{"compound": "a free-standing (110) film of 6 cation layers cut from rutile (P42/mnm) GeO2", "system": "2×1 cell, bare, doped with 1 Hf for Ge per 36 Å² cell, dopants in the second cation layer", "method": "PBEsol on r2SCAN+rVV10 geometries", "remark": "the same calculation in r2SCAN+rVV10 missed its lab check", "segregation energy from the film's middle (negative if favorable) [eV per Hf]": -0.167}